DFT results

We ran GGA-PBEsol on Zn on Si's site in 3C-SiC [F-43m] (neutral, 2 unpaired electrons) (remark: rough, as its spin state depends on the k-points) and found that its on-site IFC of Zn (softest axis) is 7.3 eV/Å², its on-site force constant of Zn along the intermediate principal axis is 7.3 eV/Å² and its maximum principal value of the onsite force-constant tensor Φii of the zinc atom is 14.5 eV/Å².